Calculated properties

r²SCAN run on Sc2Ni6C (space group Fm-3m) finished: field gradient Vzz (Sc) = 0.00 ×10²¹ V/m², field gradient Vzz (Ni) = -0.75 ×10²¹ V/m², field gradient's asymmetry (Ni) = 0.00, quadrupole coupling size (Ni) = 2.95 MHz, highest NQR line (Ni) = 1.48 MHz, field gradient Vzz (C) = 0.00 ×10²¹ V/m²
r²SCAN run on HfZr4C5 (space group I4/mmm) finished: absorption of a small sphere in water (400 to 700 nm) = 16 μm²/μm³, absorption of a small sphere in water (700 to 1350 nm) = 6.5 μm²/μm³